Calculated properties

With RPBE//rev-vdW-DF2, we obtain for the reaction Al(CH3)3* + MoOCl3* → Al(CH3)3Cl* + MoOCl2* on Mo(110) (remark: only an estimate, as no saddle converged) an activation barrier from reactants adsorbed at infinite separation of 1.19 eV. With r2SCAN+rVV10//rev-vdW-DF2, we obtain for the step in which adsorbed Ir(C2H5)Cl2 and adsorbed H react to give adsorbed IrCl2 and adsorbed C2H6 on Ir(111) (remark: the same calculation in rev-vdW-DF2 missed its lab check) an activation barrier from reactants adsorbed at infinite separation of 0.74 eV. With optB88-vdW//rev-vdW-DF2, we obtain for the step in which adsorbed CH2CHCH2 and adsorbed O react to give adsorbed CH2CHCH and adsorbed OH on Rh(211) (remark: the same calculation in rev-vdW-DF2 missed its lab check) an activation barrier from reactants adsorbed at infinite separation of 1.72 eV. With optB88-vdW//rev-vdW-DF2, we obtain for the step in which adsorbed CH2CCH and adsorbed O react to give adsorbed CHCCH and adsorbed OH on Ru(10-11) (remark: the same calculation in rev-vdW-DF2 missed its lab check) an activation barrier from reactants adsorbed at infinite separation of 1.49 eV.